DFT results

non-crystalline InGaZnO<sub>4</sub> formed by cooling at 270 kelvin per picosecond, O atom (bonded to 2 Ga and 1 Zn; 3.43 Å from the defect) at interstitial H (charge -1; as a hydroxyl; nearest metals Zn at 2.4 Å, Zn at 2.5 Å, In at 2.7 Å, In at 2.8 Å and Ga at 3.2 Å); DFT-r2SCAN (remark: such values missed their lab check; a learned potential made the glass; metals trap two of the electrons, and in HSE06 such forms are almost never as stable as charge +1); quadrupole coupling C_Q of ¹⁷O: 3.93 MHz; field-gradient asymmetry η: 0.74